Calculated properties

| compound | system | functional | Ga–O(ligand) Wiberg bond index | Ga–O<sub>w</sub> Wiberg bond index (min) | maximum Ga–OH₂ Wiberg bond index |
|---|---|---|---|---|---|
| [Ga(SO<sub>3</sub>)(H<sub>2</sub>O)<sub>5</sub>]+ (solvent: water) | octahedral, singlet, ligand bound by 1 O; ligand, in any protonation state: sulfite | ωB97M-V/SMD//B3LYP-D4 with no outer waters | 0.57 | 0.37 | 0.40 |